Simulation summary

| crystal | symmetry | system | theory | remark | specific surface energy [J/m²] |
|---|---|---|---|---|---|
| Y2ScIn3Se6 | C2/m | (010) surface, 6.0 Å film | HISS | doubtful: it includes the strain energy of another functional's geometry | 0.74 |
| TaZn3 | P63/mmc | (0001) surface, 15.5 Å film | PBEsol | - | 2.02 |